When rhombohedral MgSn(BO3)2 (space group R-3, rhombohedral) is calculated with HSE, the calculated VBM–CBM gap is 5.92 eV.
We ran r²SCAN on ScTe (space group P63/mmc) and found that its Drude plasma frequency calculated with r2SCAN is 2.30 eV, its r2SCAN square-wire resistivity ρ (w = 8 nm, T = 300 K) is 92.9 micro-ohm cm, its phonon-limited resistivity at 77 K from the Ziman formula (r2SCAN) is 13.95 micro-ohm cm, its r2SCAN phonon-limited TCR at 300 K is 0.36 % per K, its τ_Drude (300 K, r2SCAN) is 11.3 fs and its r2SCAN electrical resistivity anisotropy ratio (max/min) is 1.96.
We ran HSE on tetragonal ordered BaHf0.5Ti0.5N2 (space group P4mm, tetragonal) and found that its calculated VBM–CBM gap is 2.01 eV.
We ran r²SCAN on Li2TbGa (space group Fm-3m) (temperature: 300, doping: 20) (remark: 4f levels left out) and found that its inertial (conductivity) effective mass at 300 K with 10²⁰ electrons/cm³ is 0.28 m_0, its Fermi surface complexity factor at 300 K for an electron concentration of 10²⁰ cm⁻³ is 10.4, its conductivity effective mass at a hole concentration of 10²⁰ cm⁻³ and 300 K is 0.37 m_0 and its p-type Fermi surface complexity factor Nv*K* at 10²⁰ cm⁻³ and 300 K is 3.3.
We ran r2SCAN+rVV10 on KAgTe (space group P63/mmc) and found that its E_form is -0.74 eV/atom.
When monoclinic CsPdPtSe3 (space group C2/m, monoclinic) is calculated with HSE, the calculated minimum vertical gap between the valence and conduction bands is 1.82 eV.
We ran r²SCAN on Cu2GaAlSe2S2 (space group C2) and found that its E_form is -0.74 eV/atom.
We ran GGA-PBE on Fe3Si (space group Pm-3m) and found that its density is 7.13 g/cm³, its energy relative to competing phases is 61 meV atom⁻¹, its cohesive energy of the solid is 5.08 eV/atom and its DOS at the Fermi level is 0.71 per eV per atom. Experimentally, Fe3Si (D0_3, Fm-3m) has a density of 7.182 g/cm³ (X-ray).
When rhombohedral Lu2W3Os (space group R-3m, rhombohedral) is calculated with r²SCAN, the net magnetization is 0.00 μB per atom.
When tetragonal BiSbOS2 (space group P4/nmm, tetragonal) is calculated with r2SCAN+rVV10, the largest principal effective mass of holes is 4.74 m_0, the VB1–VB2 splitting at the VBM is 0.21 eV, the minimum interband spacing to the next-higher band over near-edge electron states is 0.00 eV, the smallest separation ΔE_min to the next band for near-edge hole states is 0.00 eV and the average in-plane hole effective mass is 0.04 m_0.
We ran r²SCAN on ThCoP (space group P-6m2) and found that its E_form is -1.06 eV/atom.
We ran r2SCAN+rVV10 on Ac2OsIrI (space group P-6m2) (remark: the magnetic order is undecided) and found that its net magnetization is 0.00 μB per atom.
When rhombohedral CsYTe2 (space group R-3m, rhombohedral) is calculated with r2SCAN+rVV10, averaged at 300 K, the avg. mh* is 0.64 m_0.
We ran HSE on Y2HfO5 (space group Cmcm) (remark: without LO-TO splitting) and found that its highest phonon wavenumber at q = 0 (without LO–TO splitting) is 719 1/cm.
We ran DD-r2SCANH with spin-orbit coupling on cubic Ag3AuS2 (space group I4132, cubic) and found that its calculated VBM–CBM gap is 1.15 eV.
When rhombohedral Tl3ScF6 (space group R-3, rhombohedral) is calculated with r²SCAN, the ε_inf is 3.14, the min. optical phonon freq. is 45 1/cm and the phonon ω_max is 509 1/cm.